We ran rev-vdW-DF2 on WOF₄ on Si-terminated tetragonal WSi₂(112) with 7.2 preadsorbed H atoms per nm² (1.24 nm² cell) and found that its longest tungsten-fluorine bond length in the adsorbate is 1.88 Å and its W–O bond distance in the adsorbate is 1.69 Å.